Computed values

DFT (PBEsol) predicts that ordered Sn0.75Ge0.25O2 [C2/m] (biaxially strained by +1.5% in the (010) plane) has a longest Sn bond length in the first coordination shell of 2.111 Å and an out-of-plane strain normal to (010) of -0.971 %. DFT (PBEsol) predicts that a sheet of SnBiSbTe4 (-1% biaxial strain in its plane) has an electron affinity (EA) of 4.19 eV.